Relaxed structures from a DFT study of an ordered monolayer of the thiol C7H8S (R-SH → RS* + ½ H2, R = benzyl) on bare Pt(111)

They can include metastable forms, forms that only their symmetry keeps from distorting, and reference structures, such as a clean host or a free molecule. Many lattices were held, and may come from another functional. Learned potentials proposed many of the starting structures, and made any amorphous part.

A slab (14 C, 14 H, 24 Pt and 2 S atoms), relaxed in rev-vdW-DF2 with the first 12 atoms held:
54
Lattice="-8.3268 0 0 0 -4.8075 0 0 0 30" pbc="T T F"
Pt -5.551 -3.205 1
Pt -2.776 -3.205 1
Pt 0 -3.205 1
Pt -6.939 -0.801 1
Pt -4.163 -0.801 1
Pt -1.388 -0.801 1
Pt -6.939 -4.006 3.266
Pt -4.163 -4.006 3.266
Pt -1.388 -4.006 3.266
Pt -5.551 -1.603 3.266
Pt -2.776 -1.603 3.266
Pt 0 -1.603 3.266
Pt -4.181 -2.415 5.538
Pt -0.021 -0.013 5.537
Pt -2.829 -4.793 5.573
Pt -1.402 -2.458 5.573
Pt -6.992 -2.39 5.568
Pt -5.565 -0.056 5.569
Pt -5.712 -3.307 7.737
Pt -1.555 -0.901 7.748
Pt -2.952 -3.353 7.983
Pt -0.21 -3.296 7.975
Pt -7.12 -0.958 7.975
Pt -4.375 -0.892 7.982
S -7.594 -4.397 9.788
S -3.454 -1.999 9.809
H -4.876 -3.843 10.489
H -0.82 -1.314 10.518
H -1.508 -4.487 10.644
H -5.733 -2.269 10.608
C -4.802 -2.805 10.845
C -0.613 -0.288 10.858
H -3.119 -4.432 12.24
H -7.269 -3.342 12.247
C -4.443 -2.72 12.293
C -0.244 -0.263 12.32
H -1.485 -1.983 12.745
H -5.714 -1.013 12.681
C -7.722 -4.108 12.881
C -3.55 -3.641 12.862
C -5.012 -1.735 13.11
C -0.821 -1.222 13.165
C -7.445 -4.111 14.249
C -3.243 -3.585 14.221
C -4.712 -1.683 14.472
C -0.56 -1.214 14.535
H -2.551 -4.316 14.646
H -6.771 -3.356 14.659
C -3.827 -2.607 15.03
H -5.172 -0.913 15.094
C -8.031 -0.257 15.082
H -1.019 -1.974 15.171
H -3.594 -2.568 16.097
H -7.818 -0.257 16.155

A slab (14 C, 14 H, 24 Pt and 2 S atoms), relaxed in rev-vdW-DF2 with the first 12 atoms held:
54
Lattice="-8.3268 0 0 0 -4.8075 0 0 0 30" pbc="T T F"
Pt -5.551 -3.205 1
Pt -2.776 -3.205 1
Pt 0 -3.205 1
Pt -6.939 -0.801 1
Pt -4.163 -0.801 1
Pt -1.388 -0.801 1
Pt -6.939 -4.006 3.266
Pt -4.163 -4.006 3.266
Pt -1.388 -4.006 3.266
Pt -5.551 -1.603 3.266
Pt -2.776 -1.603 3.266
Pt 0 -1.603 3.266
Pt -5.505 -4.784 5.538
Pt -6.929 -2.417 5.508
Pt -8.317 -0.012 5.507
Pt -2.772 -0.001 5.549
Pt -1.391 -2.463 5.635
Pt -4.155 -2.374 5.655
Pt -6.887 -0.787 7.723
Pt -1.309 -0.792 7.787
Pt -8.301 -3.162 7.942
Pt -5.496 -3.154 7.896
Pt -2.672 -3.205 8.043
Pt -4.077 -0.834 7.982
S -6.887 -3.507 9.743
S -3.546 -4.362 9.862
H -2.044 -1.381 10.459
H -7.39 -1.249 10.538
H -1.256 -4.584 10.667
H -5.662 -1.664 10.675
C -6.687 -2.027 10.864
C -2.17 -0.361 10.86
H -3.891 -2.048 12.139
H -5.541 -4.1 12.312
C -6.909 -2.412 12.295
C -2.569 -0.342 12.3
H -8.301 -0.801 12.615
H -1.321 -3.452 12.789
C -3.475 -1.286 12.807
C -6.23 -3.482 12.899
C -7.784 -1.644 13.074
C -2.026 -4.196 13.172
C -3.811 -1.289 14.159
C -6.424 -3.759 14.253
C -7.968 -1.913 14.43
C -2.353 -4.205 14.528
H -4.508 -2.038 14.539
H -5.897 -4.598 14.707
C -7.287 -2.975 15.023
H -0.32 -1.284 15.012
C -3.244 -0.351 15.025
H -1.912 -3.46 15.192
H -7.428 -3.2 16.084
H -3.501 -0.359 16.088

A slab (14 C, 14 H, 24 Pt and 2 S atoms), relaxed in rev-vdW-DF2 with the first 12 atoms held:
54
Lattice="-8.3268 0 0 0 -4.8075 0 0 0 30" pbc="T T F"
Pt -5.551 -3.205 1
Pt -2.776 -3.205 1
Pt 0 -3.205 1
Pt -6.939 -0.801 1
Pt -4.163 -0.801 1
Pt -1.388 -0.801 1
Pt -6.939 -4.006 3.266
Pt -4.163 -4.006 3.266
Pt -1.388 -4.006 3.266
Pt -5.551 -1.603 3.266
Pt -2.776 -1.603 3.266
Pt 0 -1.603 3.266
Pt -1.405 -2.422 5.507
Pt -5.54 -0.005 5.544
Pt -0.002 -0.018 5.499
Pt -2.82 -4.792 5.561
Pt -6.929 -2.451 5.592
Pt -4.157 -2.386 5.697
Pt -1.416 -0.791 7.729
Pt -6.991 -0.805 7.786
Pt -8.316 -3.18 7.868
Pt -5.614 -3.179 8.005
Pt -2.808 -3.135 7.964
Pt -4.207 -0.789 8.051
S -1.301 -3.569 9.71
S -5.311 -4.555 9.823
H -3.799 -2.838 10.594
H -1.824 -1.335 10.592
H -0.094 -1.752 10.719
C -1.119 -2.122 10.894
C -4.232 -3.707 11.107
H -6.08 -1.749 11.232
H -3.432 -4.421 11.352
H -8.288 -4.233 12.208
C -5.917 -2.221 12.206
C -5.031 -3.303 12.303
C -1.329 -2.567 12.309
H -2.733 -0.994 12.719
C -0.637 -3.659 12.852
C -2.186 -1.839 13.142
H -7.213 -0.864 13.246
C -6.553 -1.724 13.339
H -4.169 -4.759 13.649
C -4.848 -3.911 13.552
C -0.782 -3.987 14.199
C -2.321 -2.154 14.492
C -6.333 -2.308 14.588
H -0.237 -0.028 14.617
C -5.494 -3.417 14.687
C -1.614 -3.231 15.027
H -2.986 -1.561 15.125
H -6.833 -1.911 15.476
H -5.323 -3.896 15.655
H -1.716 -3.489 16.084

A slab (14 C, 14 H, 28 Pt and 2 S atoms), relaxed in rev-vdW-DF2 with the first 14 atoms held:
58
Lattice="-9.7146 -2.4037 0 0 -4.8075 0 0 0 30" pbc="T T F"
Pt -6.939 -5.609 1
Pt -4.163 -5.609 1
Pt -8.327 -3.205 1
Pt -5.551 -3.205 1
Pt -2.776 -3.205 1
Pt 0 -3.205 1
Pt -1.388 -0.801 1
Pt -8.327 -6.41 3.266
Pt -6.939 -4.006 3.266
Pt -4.163 -4.006 3.266
Pt -1.388 -4.006 3.266
Pt -5.551 -1.603 3.266
Pt -2.776 -1.603 3.266
Pt 0 -1.603 3.266
Pt -9.69 -2.398 5.505
Pt -6.93 -2.403 5.547
Pt -4.147 -2.407 5.537
Pt -1.392 -2.408 5.515
Pt -5.543 -4.874 5.624
Pt -8.295 -4.766 5.589
Pt -2.792 -4.778 5.596
Pt -5.511 -3.253 7.771
Pt -0.002 -3.208 7.783
Pt -1.318 -0.811 7.768
Pt -8.301 -3.274 7.94
Pt -6.859 -5.632 7.995
Pt -4.127 -5.647 8.003
Pt -2.714 -3.278 7.961
S -7.976 -6.653 9.736
S -3.528 -2.158 9.805
H -1.427 -0.972 10.209
H -5.983 -3.071 10.395
H -5.322 -5.263 10.846
H -0.457 -3.224 10.757
C -2.275 -1.258 10.86
C -6.855 -2.703 10.96
H -2.792 -5.155 11.195
H -7.446 -3.568 11.303
C -0.894 -3.133 11.756
C -5.626 -5.506 11.869
C -1.869 -2.153 11.985
C -6.47 -1.799 12.089
H -9.469 -2.361 12.578
C -0.495 -3.989 12.78
H -4.513 -3.879 12.751
C -5.182 -4.725 12.935
C -2.443 -2.051 13.26
C -6.892 -2.068 13.399
H -3.204 -1.293 13.449
H -7.537 -2.93 13.589
C -1.056 -3.87 14.055
C -5.591 -5.019 14.239
C -2.031 -2.898 14.29
C -6.456 -6.09 14.467
H -0.742 -4.544 14.856
H -5.241 -4.403 15.072
H -2.477 -2.796 15.284
H -6.789 -6.322 15.482

A slab (14 C, 14 H, 28 Pt and 2 S atoms), relaxed in rev-vdW-DF2 with the first 14 atoms held:
58
Lattice="-9.7146 -2.4037 0 0 -4.8075 0 0 0 30" pbc="T T F"
Pt -6.939 -5.609 1
Pt -4.163 -5.609 1
Pt -8.327 -3.205 1
Pt -5.551 -3.205 1
Pt -2.776 -3.205 1
Pt 0 -3.205 1
Pt -1.388 -0.801 1
Pt -8.327 -6.41 3.266
Pt -6.939 -4.006 3.266
Pt -4.163 -4.006 3.266
Pt -1.388 -4.006 3.266
Pt -5.551 -1.603 3.266
Pt -2.776 -1.603 3.266
Pt 0 -1.603 3.266
Pt -5.55 -4.816 5.524
Pt -6.964 -2.389 5.5
Pt -4.156 -2.401 5.513
Pt -8.32 -4.809 5.588
Pt -0.039 -4.755 5.593
Pt -1.376 -2.382 5.55
Pt -2.78 -4.851 5.657
Pt -5.588 -3.176 7.722
Pt -2.837 -3.166 7.811
Pt -8.34 -3.145 7.798
Pt -7.019 -5.548 7.916
Pt -4.181 -5.546 7.97
Pt -0.055 -3.216 7.967
Pt -1.464 -0.765 8.019
S -5.633 -5.886 9.742
S -0.444 -1.839 9.785
H -2.294 -3.323 10.341
H -5.072 -3.632 10.543
H -6.801 -4.045 10.773
C -5.766 -4.407 10.894
C -1.786 -2.522 10.91
H -2.494 -1.693 11.073
H -9.668 -6.918 11.221
C -0.236 -4.055 12.174
C -1.157 -2.995 12.183
H -7.065 -6.31 12.334
C -5.459 -4.868 12.283
H -3.798 -3.515 12.544
C -6.233 -5.87 12.889
C -4.395 -4.308 13.001
H -8.714 -2.972 13.346
C -9.403 -6.931 13.366
C -1.49 -2.397 13.406
H -2.2 -1.565 13.423
C -5.948 -1.494 14.183
C -4.116 -4.729 14.302
C -0.031 -3.93 14.582
C -0.93 -2.861 14.598
H -6.549 -2.285 14.639
H -3.289 -4.27 14.849
C -4.888 -5.731 14.894
H -9.314 -6.703 15.516
H -1.199 -2.382 15.543
H -4.664 -1.263 15.908

A slab (14 C, 14 H, 28 Pt and 2 S atoms), relaxed in rev-vdW-DF2 with the first 14 atoms held:
58
Lattice="-9.7146 -2.4037 0 0 -4.8075 0 0 0 30" pbc="T T F"
Pt -6.939 -5.609 1
Pt -4.163 -5.609 1
Pt -8.327 -3.205 1
Pt -5.551 -3.205 1
Pt -2.776 -3.205 1
Pt 0 -3.205 1
Pt -1.388 -0.801 1
Pt -8.327 -6.41 3.266
Pt -6.939 -4.006 3.266
Pt -4.163 -4.006 3.266
Pt -1.388 -4.006 3.266
Pt -5.551 -1.603 3.266
Pt -2.776 -1.603 3.266
Pt 0 -1.603 3.266
Pt -8.304 -4.798 5.549
Pt -2.781 -4.814 5.516
Pt -4.188 -2.393 5.502
Pt -1.373 -2.399 5.515
Pt -5.544 -4.831 5.609
Pt -9.713 -2.446 5.622
Pt -6.977 -2.37 5.597
Pt -2.809 -3.186 7.713
Pt -5.557 -3.166 7.788
Pt -0.051 -3.188 7.806
Pt -1.398 -0.755 7.923
Pt -6.974 -5.624 8.008
Pt -4.226 -5.585 7.959
Pt -8.381 -3.186 8
S -2.78 -5.487 9.779
S -7.82 -4.465 9.835
H -1.68 -2.755 10.339
H -5.512 -3.832 10.363
H -3.424 -2.841 10.726
H -6.696 -2.538 10.776
C -2.523 -2.215 10.805
C -6.476 -3.615 10.851
H -0.825 -0.26 11.724
H -4.995 -5.6 12.002
C -6.567 -4.132 12.247
C -2.239 -1.823 12.227
C -1.332 -0.796 12.534
C -5.738 -5.177 12.686
H -8.15 -2.774 12.796
H -3.578 -3.311 13.046
C -7.513 -3.596 13.132
C -2.874 -2.504 13.274
C -1.089 -0.443 13.861
C -5.851 -5.665 13.988
H -0.409 -4.424 14.085
H -5.203 -1.668 14.32
C -7.628 -4.088 14.431
C -2.603 -2.172 14.603
C -6.796 -5.123 14.862
C -1.721 -1.132 14.899
H -8.369 -3.66 15.111
H -3.093 -2.726 15.408
H -6.884 -5.511 15.88
H -1.528 -0.856 15.939

A slab (7 C, 7 H, 16 Pt and 1 S atoms), relaxed in rev-vdW-DF2 with the first 8 atoms held:
31
Lattice="-5.5512 0 0 0 -4.8075 0 0 0 30" pbc="T T F"
Pt -2.776 -3.205 1
Pt 0 -3.205 1
Pt -4.163 -0.801 1
Pt -1.388 -0.801 1
Pt -4.163 -4.006 3.266
Pt -1.388 -4.006 3.266
Pt -2.776 -1.603 3.266
Pt 0 -1.603 3.266
Pt -2.796 -0.039 5.532
Pt -1.368 -2.461 5.556
Pt -4.183 -2.395 5.599
Pt -0.001 -0.02 5.554
Pt -2.818 -3.278 7.801
Pt -1.485 -0.895 7.809
Pt -0.098 -3.276 7.977
Pt -4.216 -0.919 7.986
S -5.101 -4.587 9.79
H -2.959 -3.492 10.314
C -3.831 -3.8 10.915
H -1.733 -0.705 10.958
H -4.335 -2.901 11.309
C -2.365 -0.806 11.845
C -3.499 -4.798 11.977
H -1.149 -2.356 12.721
C -2.043 -1.737 12.832
C -4.328 -0.156 13.097
H -5.224 -4.344 13.203
C -2.866 -1.887 13.952
C -4.016 -1.1 14.076
H -2.622 -2.627 14.718
H -4.672 -1.221 14.942

A slab (7 C, 7 H, 16 Pt and 1 S atoms), relaxed in rev-vdW-DF2 with the first 8 atoms held:
31
Lattice="2.7756 4.8075 0 -2.7756 4.8075 0 0 0 30" pbc="T T F"
Pt 0 1.603 1
Pt -1.388 4.006 1
Pt 1.388 4.006 1
Pt 0 6.41 1
Pt 0 3.205 3.266
Pt -1.388 5.609 3.266
Pt 1.388 5.609 3.266
Pt 0 8.012 3.266
Pt -2.734 4.791 5.528
Pt -1.359 7.182 5.52
Pt 0.03 4.789 5.557
Pt 1.385 7.211 5.654
Pt 0.122 1.526 7.825
Pt 1.535 3.924 7.784
Pt -1.24 3.883 8.001
Pt 0.152 6.354 7.977
S -0.814 5.271 9.801
H 1.513 4.637 10.192
C 0.621 4.666 10.85
H 0.72 7.401 10.812
H 0.381 3.638 11.164
C 0.794 6.993 11.826
C 0.77 5.6 12.015
H -1.881 4.13 12.758
C 0.897 7.855 12.917
C 0.867 5.094 13.32
H 0.849 4.012 13.478
C 0.997 7.341 14.213
C 0.99 5.958 14.41
H -1.698 3.212 15.066
H 1.072 5.548 15.419

A slab (7 C, 7 H, 16 Pt and 1 S atoms), relaxed in rev-vdW-DF2 with the first 8 atoms held:
31
Lattice="-5.5512 0 0 0 -4.8075 0 0 0 30" pbc="T T F"
Pt -2.776 -3.205 1
Pt 0 -3.205 1
Pt -4.163 -0.801 1
Pt -1.388 -0.801 1
Pt -4.163 -4.006 3.266
Pt -1.388 -4.006 3.266
Pt -2.776 -1.603 3.266
Pt 0 -1.603 3.266
Pt -2.763 -4.794 5.528
Pt -0.007 -4.802 5.524
Pt -4.159 -2.409 5.535
Pt -1.385 -2.432 5.675
Pt -4.157 -0.728 7.743
Pt -1.381 -0.686 7.866
Pt -2.737 -3.068 8.009
Pt -0.021 -3.112 7.969
S -4.167 -3.432 9.79
H -4.881 -1.168 10.3
H -1.198 -3.475 10.802
C -4.444 -1.972 10.913
H -3.452 -1.651 11.268
C -0.951 -3.149 11.818
C -5.344 -2.385 12.044
H -2.686 -4.092 12.687
C -1.788 -3.496 12.879
C -5.048 -1.977 13.353
H -4.145 -1.389 13.541
C -1.493 -3.073 14.177
C -0.346 -2.31 14.41
H -2.156 -3.338 15.004
H -0.109 -1.972 15.422
